We ran hybrid DFT (HSE06) on O at an interstitial site in amorphous In-Ga oxide (In:Ga = 1:1 at. ratio) (at a site where it rests at charge 0 as a peroxide ion, with O bonded to Ga at 1.95 Å, and O bonded to Ga at 1.92 Å, Ga at 1.96 Å) (remark: a learned potential made the glass; not checked against measurements, and a related check on crystals missed; the RPA puts such levels lower in energy; one site in one model) and found that its charge-state transition level (0/2-) under the CBM is 0.96 eV.